Relaxed structures from a DFT study of the reaction AlH3(N(CH3)3)* → AlH2(N(CH3)3)* + H* on Al-terminated RuAl(100) precovered with 2.5 (EtCp) per nm²

They can include metastable forms and reference structures, such as a clean host or a free molecule. Learned potentials proposed many of the starting structures, and made any amorphous part.

A slab (Al72C28H36Ru54), relaxed in rev-vdW-DF2 with the first 72 atoms held:
190
Lattice="12.6974 0 0 0 12.6974 0 0 0 27.5" pbc="T T F"
Al 0 0 6
Al 4.233 0 6
Al 8.465 0 6
Al 2.116 2.116 6
Al 6.349 2.116 6
Al 10.581 2.116 6
Al 0 4.233 6
Al 4.233 4.233 6
Al 8.465 4.233 6
Al 2.116 6.349 6
Al 6.349 6.349 6
Al 10.581 6.349 6
Al 0 8.465 6
Al 4.233 8.465 6
Al 8.465 8.465 6
Al 2.116 10.581 6
Al 6.349 10.581 6
Al 10.581 10.581 6
Ru 2.116 0 7.496
Ru 6.349 0 7.496
Ru 10.581 0 7.496
Ru 0 2.116 7.496
Ru 4.233 2.116 7.496
Ru 8.465 2.116 7.496
Ru 2.116 4.233 7.496
Ru 6.349 4.233 7.496
Ru 10.581 4.233 7.496
Ru 0 6.349 7.496
Ru 4.233 6.349 7.496
Ru 8.465 6.349 7.496
Ru 2.116 8.465 7.496
Ru 6.349 8.465 7.496
Ru 10.581 8.465 7.496
Ru 0 10.581 7.496
Ru 4.233 10.581 7.496
Ru 8.465 10.581 7.496
Al 0 0 8.993
Al 4.233 0 8.993
Al 8.465 0 8.993
Al 2.116 2.116 8.993
Al 6.349 2.116 8.993
Al 10.581 2.116 8.993
Al 0 4.233 8.993
Al 4.233 4.233 8.993
Al 8.465 4.233 8.993
Al 2.116 6.349 8.993
Al 6.349 6.349 8.993
Al 10.581 6.349 8.993
Al 0 8.465 8.993
Al 4.233 8.465 8.993
Al 8.465 8.465 8.993
Al 2.116 10.581 8.993
Al 6.349 10.581 8.993
Al 10.581 10.581 8.993
Ru 2.116 0 10.489
Ru 6.349 0 10.489
Ru 10.581 0 10.489
Ru 0 2.116 10.489
Ru 4.233 2.116 10.489
Ru 8.465 2.116 10.489
Ru 2.116 4.233 10.489
Ru 6.349 4.233 10.489
Ru 10.581 4.233 10.489
Ru 0 6.349 10.489
Ru 4.233 6.349 10.489
Ru 8.465 6.349 10.489
Ru 2.116 8.465 10.489
Ru 6.349 8.465 10.489
Ru 10.581 8.465 10.489
Ru 0 10.581 10.489
Ru 4.233 10.581 10.489
Ru 8.465 10.581 10.489
Al 12.69 0.007 11.958
Al 2.107 2.123 11.97
Al 6.342 2.118 11.958
Al 10.601 2.104 11.966
Al 0.003 4.23 11.961
Al 4.234 4.225 11.954
Al 8.462 4.246 11.96
Al 2.109 6.351 11.961
Al 6.361 6.351 11.964
Al 10.568 6.353 11.96
Al 0.017 8.459 11.969
Al 4.222 8.48 11.974
Al 8.465 8.457 11.972
Al 2.124 10.572 11.963
Al 6.353 10.581 11.969
Al 10.573 10.589 11.967
Al 4.242 12.686 11.965
Al 8.462 12.686 11.963
Ru 2.135 0.022 13.491
Ru 4.229 2.098 13.508
Ru 8.476 2.132 13.464
Ru 2.118 4.197 13.542
Ru 10.565 4.227 13.496
Ru 6.366 4.261 13.523
Ru 4.243 6.36 13.466
Ru 12.692 6.367 13.52
Ru 6.336 8.438 13.527
Ru 10.603 8.483 13.513
Ru 4.238 10.578 13.543
Ru 8.483 10.58 13.546
Ru 12.686 10.561 13.492
Ru 6.325 0.005 13.558
Ru 0 2.121 13.569
Ru 8.435 6.316 13.573
Ru 2.118 8.472 13.595
Ru 10.583 12.68 13.562
Al 4.252 4.231 14.719
Al 2.126 6.324 14.734
Al 10.564 6.356 14.736
Al 0.027 12.68 14.732
Al 8.454 0.037 14.764
Al 6.388 2.147 14.758
Al 10.537 2.121 14.83
Al 12.676 4.251 14.756
Al 8.472 8.444 14.768
Al 2.111 10.625 14.757
Al 6.361 10.556 14.767
Al 2.126 2.065 14.948
Al 8.467 4.181 14.938
Al 4.259 8.453 14.89
Al 12.678 8.47 14.931
Al 10.591 10.55 14.925
Al 4.196 12.69 14.894
Al 6.312 6.364 14.958
H 4.702 1.865 17.054
C 8.57 3.902 17.132
H 3.599 6.606 17.068
H 0.186 10.861 17.072
C 3.808 1.258 17.167
C 2.464 1.763 17.229
H 10.395 6.043 17.156
C 5.84 6.431 17.156
C 4.562 7.096 17.19
C 12.152 10.07 17.188
H 12.216 0.277 17.276
C 9.803 3.161 17.285
H 10.803 3.593 17.253
H 5.948 5.355 17.308
C 12.446 8.683 17.275
C 10.749 10.24 17.268
H 8.495 4.97 17.358
H 10.244 11.193 17.445
C 3.767 12.566 17.366
H 6.64 0.135 17.467
H 2.224 2.808 17.451
C 7.514 2.978 17.475
H 0.745 8.271 17.461
C 10.189 8.942 17.541
H 4.63 11.91 17.47
C 1.624 0.66 17.625
C 9.482 1.841 17.616
H 6.466 3.253 17.599
C 6.796 7.397 17.636
C 11.21 7.999 17.569
C 4.769 8.433 17.557
C 8.065 1.724 17.749
H 12.065 6.05 17.728
H 9.133 8.747 17.708
H 3.989 9.181 17.721
H 7.546 10.263 17.674
C 2.41 12.205 17.659
H 10.189 1.033 17.8
H 7.849 7.177 17.803
C 6.161 8.617 17.848
H 12.59 1.857 17.943
C 11.086 6.538 17.877
H 2.085 11.205 17.946
C 0.18 0.794 18.007
C 7.342 0.503 18.237
C 6.773 9.883 18.369
H 5.994 10.662 18.405
H 8.078 12.392 18.384
C 10.571 6.253 19.294
C 12.575 0.25 19.409
H 5.83 1.541 19.425
C 6.585 0.751 19.549
H 10.486 5.171 19.474
H 9.579 6.701 19.452
H 0.088 11.87 19.47
H 11.518 0.404 19.674
H 8.165 8.959 19.781
C 7.378 9.726 19.771
H 6.063 12.543 19.89
H 11.253 6.683 20.041
H 7.825 10.668 20.123
H 0.499 0.76 20.159
H 7.28 1.07 20.34
H 6.605 9.42 20.491
